{"compound": "FeNiAs", "space_group": "P-62m", "system": "Co substituting for Ni, 1 in 9", "method": "MACE-MPA-0 (machine-learned potential)", "remark": "not the ground state", "substitution energy E_sub [eV]": 0.0}
{"compound": "Cd2Hg3Zn3S8", "space_group": "No. 81", "system": "Mg incorporated on the Zn sublattice (site 1 of 2), site fraction 1/6", "method": "r²SCAN", "substitution energy E_sub [eV]": -1.3}